[PBEsol] MgPd3Pt2 (No. 164), at the lattice parameters of MgPd3Ag2: DOS within ~0.2 eV of EF = 0.895 states/eV per atom